First-principles data

Formula; Space group; Case; Method; Remark; Initial-state component of the Be 1s XPS chemical shift, referenced to beryllium substituting for silicon in the -2 charge state [eV]; Be 1s XPS shift due to final-state effects (referenced to beryllium substituting for silicon in the -2 charge state) [eV]
4H-SiC; No. 186; nearest-neighbor B_C–Be_Si pair, 4H polytype, charge -1, on the C site with 4 Si at 1.89 Å and the Si site with 4 C at 1.89 to 1.90 Å, atom: Be with 3 C at 1.80 Å, part of the defect; r²SCAN ΔSCF; "such values missed their lab check, which had only other elements; functionals differ on Be's initial-state shifts"; 0.84; 0.22